Calculated properties

Calculations on indium gallium arsenide (In5Ga3As8) [Pmm2, #25] (Pmm2 order with 54% unlike pairs) with revPBE0 (remark: doubtful: it includes the strain energy of another functional's geometry) yield a total energy minus that of the Pmm2 configuration in which 38% of pairs are unlike of 0.137 meV per atom.